Calculated properties

Compound & Case & Functional & Remark & Result \\
\hline
AlMe2Cl adsorbed on α-cristobalite SiO2(101) with 4.9 OCH3 per nm² & molecularly adsorbed at 0.61 per nm² & RPA+rSE@PBEsol//r2SCAN+rVV10 & not checked against measurements; distant slab atoms move, so it may depend on the cell's size; counts from the monomer, though the vapour can be largely dimers; at best metastable, as a reacted form is lower in r2SCAN+rVV10 & adsorbate binding energy E_b (more negative = stronger binding) -1.24 eV \\
NEt3 adsorbed on Si(100)-(2×1), with one Cl on each dimer atom & molecularly adsorbed at 0.85 per nm² & ωB97M-V//r2SCAN+rVV10 & not checked against measurements & adsorbate binding energy E_b (more negative = stronger binding) -0.47 eV \\
cyclo[CH(CH2CH3)CH2CH2CH2CH2]* on Ru/Si-terminated CsCl-type RuSi(110) & - & RPBE//rev-vdW-DF2 & the same calculation in rev-vdW-DF2 missed its lab check & adsorption energy ΔE_ads (exothermic negative) 0.45 eV; energy of formation from CH4(g) and H2(g) 6.12 eV \\
SiI3CH3 surface species on a Mo3Si(110) slab with silicon termination & - & rev-vdW-DF2 & this method missed its lab check & adsorption energy ΔE_ads (exothermic negative) -2.17 eV; formation energy relative to CH4(g), SiH4(g), HI(g) and H2(g) -4.12 eV \\
cyclohexene adsorbed on hydroxylated α-Al2O3(0001), with 15.3 bridging OH per nm² & molecularly adsorbed at 0.73 per nm² & RPBE-D3//r2SCAN+rVV10 & not checked against measurements & adsorbate binding energy E_b (more negative = stronger binding) -0.63 eV \\
SiH(NMe2)3 adsorbed on chlorinated monoclinic HfO2(-111), with 2.3 terminal Cl and 6.9 bridging Cl per nm² & coverage 0.76 per nm², intact & ωB97M-V//r2SCAN+rVV10 & not checked against measurements & adsorbate binding energy E_b (more negative = stronger binding) -0.77 eV \\
N2H4 on Cp-precovered Ru(0001) (1.9 Cp/nm²) & surface cell area 1.59 nm² & optB88-vdW//rev-vdW-DF2 & the same calculation in rev-vdW-DF2 missed its lab check on clean surfaces & adsorption energy ΔE_ads (exothermic negative) -1.23 eV \\
C2H2 on the TiN(111) surface passivated by a complete layer of NH where the next N layer would be & molecularly adsorbed at 1.08 per nm² & rev-vdW-DF2 & not checked against measurements; an idealized termination & adsorbate binding energy E_b (more negative = stronger binding) -0.76 eV \\